Calculated properties

Crystal  Space group  Functional  Remark  ΔE_f [eV per atom]  experiment
MgHfN2  I41/amd  SG4  -  -1.53  -
Ti4CoNi7  P2/m  HSE  -  -0.17  -
Y2Rh2In  Immm  PET-OMat-S (machine-learned potential)  -  -0.78  -
Li2InAlSe4  I-4  GGA-PBEsol  -  -0.95  -
Sc2ZrGa  Pmmm  GGA-PBEsol  -  -0.27  -
Ta2Nb2CN3  Pmm2  HSE  doubtful: it includes the strain energy of another functional's geometry  -1.04  -
RuIr3Ga4  Im-3m  PET-OMAD-S (machine-learned potential)  -  -0.42  -
Tl2Ga2Se3Te  R3m  rVV10  -  -0.26  -
AgRhPdZn  F-43m  OFR2  -  -0.08  -
V2Sn  I4/mmm  PET-OMAD-S (machine-learned potential)  -  -0.08  -
Y3RuAu2  P4/mmm  vdW-DF3-opt2  -  -0.74  -
Au4Ca4BiSb3  P-43m  vdW-DF-cx  -  -0.77  -
HfNb3P4  Pm-3m  r²SCAN  -  -0.85  -
BaCu  P63/mmc  DFT-LDA  -  -0.04  -
CaYNi2  P4/mmm  PET-OMat-S (machine-learned potential)  -  -0.22  -
yavapaiite-type SrGeP2O8  C2/m  SCAN+rVV10  -  -2.66  -
NaLaHf2O6  R3  vdW-DF-C09  doubtful: it includes the strain energy of another functional's geometry  -3.61  -
TaCu5  Cmmm  r²SCAN  -  0.16  -
TlLiCd3O4  Cm  DFT-LDA  doubtful: it includes the strain energy of another functional's geometry  -1.25  -
Ag4OBrI  I4mm  TPSS  doubtful: it includes the strain energy of another functional's geometry  -0.12  -
PoSe2  C2/m  RPA@r²SCAN  -  -0.07  -
Ba4SrAu2S4O4  Immm  GGA-PBEsol  -  -1.60  -
Au2Al  P21/m  GGA-PBEsol  -  -0.34  Au2Al (γ): formation enthalpy = -104.7 kJ/mol, or -0.3617 eV/atom
Be2ZnCdSe4  I-4  GGA-PBEsol  -  -0.69  -
Sr2Ga2Si2PN5  P1  GGA-PBEsol  -  -0.87  -
In3Al3P5Sb  P3m1  optB86b-vdW  doubtful: it includes the strain energy of another functional's geometry  -0.30  -
In8P5Sb3  Pm  r²SCAN+SOC  doubtful: it includes the strain energy of another functional's geometry  -0.28  -
ZrMo2C2  Immm  DFT-LDA  doubtful: it includes the strain energy of another functional's geometry  -0.41  -
MoSnPt2Se8  P2/m  rMS-RPBEl  doubtful: it includes the strain energy of another functional's geometry  -0.22  -
CsRb7Te4  Pm  WC  doubtful: it includes the strain energy of another functional's geometry  -0.98  -
CdGePAs  I212121  HSE  -  -0.16  -
HgCd3S4  R3m  GGA-PBEsol  -  -0.53  -